Computed values

AlZn$_3$ [C2/m, #12], -2% biaxial strain in the (010) plane by r²SCAN (remark: doubtful: the k-mesh, or the interpolation on it, may be too coarse) => cell volume per atom 14.8 Å³/atom
TiSi4C5 [P3m1] by optB88-vdW => reciprocal of the direction-averaged inverse hole effective mass 0.754 mₑ
ScRbCs$_2$F$_6$ [Fm$\bar{3}$m, #225] by HSE06 => calculated direct band gap 8.826 eV
TlAuBr$_4$ [C2/m, #12] by CAM-B3LYP => calculated direct band gap 4.341 eV
Ga2Al2N3P [Cm] by HSE03+SOC => cell volume per atom 13.0 Å³/atom
CaSrBaB$_2$O$_6$ [Cm, #8] by r²SCAN => E$_{form}$ -3.10 eV per atom
Al5P3O3 [Pmm2] by r²SCAN => D$_{calc}$ 2.331 g/cm³, average nearest-neighbour interatomic distance 1.945 Å, length of lattice vector a 3.504 Å, unit cell dimension b 10.70 Å, unit-cell parameter c 5.244 Å, mean bond length between the P site and its 4 nearest neighbours 2.333 Å
Al$_4$BP$_5$ [R3m, #160] by PET-OMAD-S (machine-learned potential) => lowest optical-branch frequency at the BZ center (negative for an imaginary mode) 70.51 1/cm
ordered Cd$_{0.5}$Hg$_{0.5}$S [I$\bar{4}$2d, #122], +0.5% biaxial strain in the (100) plane by PBEsol => energy relative to the unstrained structure 0.176 meV per atom, average in-plane normal stress (+ tensile, − compressive) 0.225 GPa
LiTaOsSi [F-43m] by PBEsol (remark: without LO-TO splitting) => highest-frequency Γ mode without LO–TO splitting 463 1/cm
InGaSSe [P3m1], -0.75% biaxial strain in the (0001) plane by PBEsol on HSE06 bands+SOC => directionally averaged electron mobility at 300 K 533.7 cm² V⁻¹ s⁻¹, average electron mobility μ$_e$ parallel to the strain plane at 300 K 500.0 cm² V⁻¹ s⁻¹, μ$_n$ (300 K, normal to strain plane) 601.1 cm² V⁻¹ s⁻¹, p-type carrier mobility at 300 K (orientational average) 70.36 cm² V⁻¹ s⁻¹, mean mobility of holes parallel to the strained plane at 300 K 23.73 cm² V⁻¹ s⁻¹, hole mobility μ$_⊥$ at 300 K (perpendicular to the strain plane) 163.6 cm² V⁻¹ s⁻¹
Au$_2$InAsSe$_4$ [P1, #1] by evGW0@r2SCAN => calculated band-gap energy 1.17 eV
ordered K$_{0.5}$Rb$_{0.5}$Au [P4/mmm, #123] by PET-OMAD-S (machine-learned potential) => E$_{form}$ -0.10 eV per atom
Mo5Pt3 [Cmmm] by r²SCAN => E$_{form}$ -0.20 eV per atom
SiSSe [C2/m], -1.5% biaxial strain in the (001) plane by HSE06+D3 => calculated band-gap energy 3.39 eV
ZnAu$_4$ [I4/mmm, #139] by PBEsol => bulk resistivity at room temperature 5.6 μΩ cm